bare monoclinic-phase HfO2 (001) substrate, surface Hf atom (bonded to 6 O; 0.8 Å below the adsorbate-free surface's top heavy atom) beside intact adsorbed SiMe3Cl, θ = 0.95 nm⁻² | r²SCAN+rVV10 (remark: the surface is metastable, as it has a lower form; at best metastable, as a reacted form is lower; a bond of the surface opens) | shortest Hf-O bond distance 2.02 angstrom | largest bonded Hf–O distance 2.27 angstrom
H/Si(001)-(2×1) (fully covered apart from the reacting sites), band of the Ge-Si stretch of SiH3 bonded to Ge (mixed with the motion of the slab's own bonds; one mode per cell) at the reacting site after the step SiH3CH3(g) → SiH3* + CH3* (at the two atoms of one dimer (bare Si and bare Ge)), lateral cell size 2.4 nm² | r²SCAN+rVV10 (remark: the product may have lower forms; less sure, as it couples to atoms that were held) | ω_harm 356 1/cm | harmonic freq. (deuterated, H → D) 345 1/cm